First-principles data

Q: What does EAM (force field) give for L12 PdPt3?
A: The shear modulus (Hill average) is 64.08 GPa, the Young's modulus (Hill average) is 178.8 GPa, the highest zone-centre vibration of the computed cell is 182.5 cm⁻¹, the energy of mixing from Pd and Pt in the Fm-3m structure is 2.102 meV/atom, the Poisson's ratio (Hill average) is 0.395 and the longitudinal speed of sound in a polycrystal is 4.378 km/s.

Q: What does DFT-PBEsol give for wurtzite GeSi?
A: The shear modulus (Hill average) is 56.98 GPa, the Young's modulus (Hill average) is 138.5 GPa, the elastic constant C11 is 166.7 GPa, the elastic constant C12 is 45.16 GPa, the elastic constant C13 is 29.03 GPa and the elastic constant C33 is 190.7 GPa.

Q: What does PET-OMat-S (machine-learned potential) give for GeSi3W2 (space group Amm2)?
A: The shear modulus (Hill average) is 147.6 GPa and the Young's modulus (Hill average) is 356.5 GPa.

Task: estimate the SevenNet-l3i5 (machine-learned potential) result for AlGa2InO6 (space group Cm).
Answer: shear modulus (Hill average) 60.85 GPa, Young's modulus (Hill average) 160.3 GPa, highest zone-centre vibration of the computed cell 710.1 cm⁻¹, energy of mixing from GaAlO3 and GaInO3 in the Cm structure -18.05 meV/atom, Poisson's ratio (Hill average) 0.317 and longitudinal speed of sound in a polycrystal 6.478 km/s

Q: What does SevenNet-0 (machine-learned potential) give for Cd3CuTh8 (space group P422)?
A: The shear modulus (Hill average) is 11.65 GPa, the Young's modulus (Hill average) is 33.16 GPa, the highest zone-centre vibration of the computed cell is 171.8 cm⁻¹, the energy of mixing from Th2Cu and Th2Cd in the I4/mcm structure is 14.43 meV/atom, the Poisson's ratio (Hill average) is 0.423 and the longitudinal speed of sound in a polycrystal is 2.860 km/s.

Q: What does PET-OMAD-S+D3(BJ) (machine-learned potential) give for cubic scandium nitride?
A: The shear modulus (Hill average) is 175.5 GPa, the Young's modulus (Hill average) is 409.4 GPa, the elastic constant C11 is 450.2 GPa, the elastic constant C12 is 81.76 GPa, the elastic constant C44 is 169.8 GPa and the Poisson's ratio (Hill average) is 0.167.

In the lab, Pd (Fm-3m) shows a shear modulus of 44.1 GPa (polycrystal, 293 K), a Young's modulus of 121 GPa (fcc, 293 K, dynamic), a C11 of 227.1 GPa (fcc, 298 K), a C12 of 176.04 GPa (fcc, single crystal, 300 K, adiabatic), a C44 of 71.73 GPa (fcc, single crystal, 300 K, adiabatic) and a Poisson's ratio of 0.39 (fcc, 298 K, annealed).
Task: estimate the PET-OMAD-S (machine-learned potential) result for face-centered cubic palladium.
Answer: shear modulus (Hill average) 32.33 GPa, Young's modulus (Hill average) 92.18 GPa, elastic constant C11 219.8 GPa, elastic constant C12 198.9 GPa, elastic constant C44 65.59 GPa and Poisson's ratio (Hill average) 0.425

In experiments on Li (bcc, Im-3m), the Poisson's ratio is 0.36 (298 K). In experiments on Li (phase not stated), the Young's modulus is 11.47 GPa (83 K). In experiments on Li (β (bcc, A2), Im-3m), the shear modulus is 4.2 GPa.
Q: What does PET-OMat-S (machine-learned potential) give for Li (space group Fm-3m)?
A: The shear modulus (Hill average) is 6.27 GPa, the Young's modulus (Hill average) is 16.55 GPa, the elastic constant C11 is 18.45 GPa, the elastic constant C12 is 13.77 GPa, the elastic constant C44 is 11.81 GPa and the Poisson's ratio (Hill average) is 0.320.